Computed values

Mo(110) (clean surface), MoCl5 adsorbed on a full inhibitor layer of butyl(dimethylamino)dimethylsilane (bound by SiMe2(nBu)(NMe2) → SiC8H20N* + ½ H2; 2.0 per nm²), in-plane cell area 1.54 nm², pressure of the gas 10 Pa by transition-state theory on rev-vdW-DF2//r2SCAN+rVV10 (remark: not checked against measurements; the adsorbed precursor is ionized, so this holds only at about one per cell; with estimated vibrations) => log10 of the equilibrium fractional coverage by the intact molecule, ignoring reactions (400 °C) 0.0
Ru(0001) (clean surface), tetrakis(tert-butoxo)hafnium adsorbed on a full inhibitor layer of pyridine (bound by pyridine → pyridine*; 2.5 per nm²), less one molecule per cell,, in-plane cell area 1.57 nm², pressure of the gas 10 Pa by transition-state theory on r2SCAN+rVV10 (remark: not checked against measurements; with estimated vibrations) => log10 of the equilibrium fractional coverage by the intact molecule, ignoring reactions (250 °C) -6.1